Computed values

DFT (LDA) gives TiAu4 in C2/m (remark: doubtful: it includes the strain energy of another functional's geometry) an energy relative to the I4/m structure of 60.90 meV/atom.